| compound | symmetry | method | result |
|---|---|---|---|
| Cu$_3$InTiTe$_4$ | P2$_1$/m | r2SCAN+rVV10 | electric field gradient V$_{zz}$ at In -3.81 ×10²¹ V/m²; In quadrupolar asymmetry parameter η$_Q$ 0.76; unsigned quadrupole coupling constant (QCC) of In 71.2 MHz; highest NQR transition frequency for In 11.3 MHz; electric field gradient V$_{zz}$ at Ti -0.53 ×10²¹ V/m²; Ti quadrupolar asymmetry parameter η$_Q$ 0.52 |
| CdMnInBr$_5$ | C2/c | r2SCAN+U+rVV10 | electric field gradient V$_{zz}$ at In 5.35 ×10²¹ V/m²; In quadrupolar asymmetry parameter η$_Q$ 0.15; unsigned quadrupole coupling constant (QCC) of In 99.8 MHz; highest NQR transition frequency for In 16.6 MHz |
| LaNi$_5$Ge$_3$ | Cmcm | r2SCAN | electric field gradient V$_{zz}$ at La 2.42 ×10²¹ V/m²; La quadrupolar asymmetry parameter η$_Q$ 0.12; unsigned quadrupole coupling constant (QCC) of La 12.0 MHz; highest NQR transition frequency for La 2.58 MHz |
| BaAlSi4O3N5 | Cmc21 | r2SCAN | electric field gradient V$_{zz}$ at Ba 18.4 ×10²¹ V/m²; Ba quadrupolar asymmetry parameter η$_Q$ 0.14; unsigned quadrupole coupling constant (QCC) of Ba 105 MHz; highest NQR transition frequency for Ba 52.7 MHz; electric field gradient V$_{zz}$ at Al -3.09 ×10²¹ V/m²; Al quadrupolar asymmetry parameter η$_Q$ 0.64 |
| Ta3WB4 | Pm | r2SCAN | electric field gradient V$_{zz}$ at W -1.83 ×10²¹ V/m²; W quadrupolar asymmetry parameter η$_Q$ 0.92 |
| K$_2$NaMgF$_6$ | Fm$\bar{3}$m | r2SCAN | electric field gradient V$_{zz}$ at K 0.00 ×10²¹ V/m²; electric field gradient V$_{zz}$ at Na 0.00 ×10²¹ V/m²; electric field gradient V$_{zz}$ at Mg 0.00 ×10²¹ V/m²; electric field gradient V$_{zz}$ at F -2.96 ×10²¹ V/m²; F quadrupolar asymmetry parameter η$_Q$ 0.00 |
| Sr$_2$MgZn$_2$Sn$_2$(PO$_4$)$_4$ | P1 | r2SCAN | electric field gradient V$_{zz}$ at Mg -2.35 ×10²¹ V/m²; Mg quadrupolar asymmetry parameter η$_Q$ 0.84; unsigned quadrupole coupling constant (QCC) of Mg 11.3 MHz; highest NQR transition frequency for Mg 3.07 MHz |
| SrAc$_2$PtO$_6$ | P2$_1$/c | r2SCAN | electric field gradient V$_{zz}$ at Sr -1.93 ×10²¹ V/m²; Sr quadrupolar asymmetry parameter η$_Q$ 0.76; unsigned quadrupole coupling constant (QCC) of Sr 14.2 MHz; highest NQR transition frequency for Sr 2.25 MHz; electric field gradient V$_{zz}$ at Ac -27.3 ×10²¹ V/m²; Ac quadrupolar asymmetry parameter η$_Q$ 0.28 |